DFT results

[PBEsol ΔSCF on r²SCAN+rVV10 geometries] F-terminated Si(100)-(2×1) (one F per dimer atom), C atom (in C2H6N; bonded to 3 H and N; one of 2 alike) of reacted HfCp(NMe2)3 (split into C9H17FHfN2 (with F from the slab, with no bond to the surface) and C2H6N (on Si)), at a coverage of 0.85/nm² (remark: not checked against measurements; other products may be lower): shift in C 1s core-electron binding energy (CEBE) from C coordinated to 3 H and one N in an isolated HfCp(NMe2)3 molecule = 0.33 eV
[PBEsol ΔSCF on r²SCAN+rVV10 geometries] OH-terminated α-cristobalite SiO2(101) bearing 4.9 single Si–OH groups per square nanometer, C atom (in C12H15HfO; bonded to 3 H and C; one of 2 alike) of the adsorbed product of the step O-Hf(MeCp)2(OMe)* + H2O → O-Hf(MeCp)2(OH)* + MeOH (earlier: Hf(MeCp)2Me(OMe) binds at O-H and loses Me as CH4), at a coverage of 0.61/nm² (remark: not checked against measurements; the product may have lower forms): core-level C 1s binding-energy shift (relative to C bonded to 3 H and C in gaseous Hf(MeCp)2Me(OMe)) = 0.14 eV
[PBEsol ΔSCF on r²SCAN+rVV10 geometries] aminated monoclinic HfO2(001), with 3.8 bridging NH2 and 3.8 bridging OH per nm², C atom (in C7H5CoO2; bonded to H, 2 C and Co; one of 5 alike) of reacted CoCp(CO)2 (turned into C7H7CoNO2 (with NH2 from the slab, on Hf)), coverage 0.95 per nm² (remark: not checked against measurements; the surface is metastable, as it has a lower form; other products may be lower; less sure, as electrons probably drifted into a level that the hole pulls down): core-level C 1s binding-energy shift (relative to C bonded to H, 2 C and Co in gaseous CoCp(CO)2) = -1.84 eV
[r²SCAN ΔSCF on r²SCAN+rVV10 geometries] bare β-Si3N4(0001), C atom (in C8H12Pt; bonded to 3 H and Pt; C-Pt 2.05 Å) of reacted Pt(MeCp)Me3 (split into C9H15Pt (on N and Si) and H (on N)), coverage 0.67 per nm² (remark: not checked against measurements; the surface is metastable, as it has a lower form; other products may be lower): core-level C 1s binding-energy shift (relative to C bonded to 3 H and Pt in gaseous Pt(MeCp)Me3) = 0.31 eV, initial-state part of the C 1s shift (relative to C bonded to 3 H and Pt in gaseous Pt(MeCp)Me3) = 1.22 eV, final-state (screening) part of the C 1s shift (relative to C bonded to 3 H and Pt in gaseous Pt(MeCp)Me3) = -0.91 eV
[HSE06 ΔSCF on r²SCAN+rVV10 geometries] bare amorphous Al2O3, C atom (bonded to 3 H, and to Al of the surface) of intact adsorbed InMe3, coverage 0.90 per nm² (remark: not checked against measurements; one small patch, and a learned potential made the glass; partly dissociated, with a bond stretched by over 18%; at best metastable, as a reacted form is lower): chemical shift ΔEb of the C 1s core level relative to C with 3 H and one In as bonded neighbours in an isolated In(CH3)3 molecule = -0.05 eV
[RPBE ΔSCF on r²SCAN+rVV10 geometries] Ru(0001) with one fcc-bound H atom per top-layer Ru atom, C atom (in a molecule with no bond to the surface; bonded to H and 2 C; one of 5 alike) of intact adsorbed benzaldehyde, at a coverage of 0.99/nm² (remark: not checked against measurements; a charge-transfer final state, so the main line may lie higher): core-level C 1s binding-energy shift (relative to C bonded to H and 2 C in gaseous benzaldehyde, a mean over 5 such atoms, after adding the adsorbate-free surface's work function) = -1.78 eV